Task: estimate the HSE06 result for Cl on O's site in amorphous InGaZnO4 (at an O site originally bonded to Zn at 1.97 Å, In at 2.06 Å, In at 2.20 Å, In at 2.21 Å) (remark: a learned potential made the glass; not checked against measurements; one site in one model).
Answer: Fermi level, counted upwards from the conduction band minimum, at which the ion takes two electrons and parts into a neutral O vacancy and a distant ion (charge +1) -0.11 eV